Computed values

r2SCAN+rVV10 run on K3Pu3VS8 (R-3m) finished: NN V–S separation = 2.52 angstrom, NN Pu–S separation = 2.75 angstrom, NN K–S separation = 3.13 angstrom
r2SCAN+U run on BaNp(PO4)2 (C2/c) finished: NN P–O separation = 1.53 angstrom, NN Np–O separation = 2.29 angstrom, NN Ba–O separation = 2.74 angstrom
r2SCAN+rVV10 run on Ba2SiAs3 (Cmce) finished: NN Si–As separation = 2.29 angstrom, NN Ba–As separation = 3.27 angstrom
r2SCAN run on V5W4Cr (P4/mmm) finished: NN V–Cr separation = 2.59 angstrom, NN V–W separation = 2.65 angstrom
r2SCAN run on VAsO4 (Pnna) finished: NN V–O separation = 1.65 angstrom, NN As–O separation = 1.82 angstrom
r2SCAN run on NbPt4 (Imma) finished: NN Nb–Pt separation = 2.69 angstrom, closest Pt–Pt contact distance = 2.69 angstrom
r2SCAN run on Au6Ga2Ge (C2/m) finished: NN Au–Ga separation = 2.59 angstrom, NN Au–Ge separation = 2.72 angstrom
r2SCAN run on ordered Mg7In0.5Ga0.5 (P4/mmm) finished: NN Mg–Ga separation = 3.07 angstrom, closest Mg–Mg contact distance = 3.09 angstrom, NN Mg–In separation = 3.11 angstrom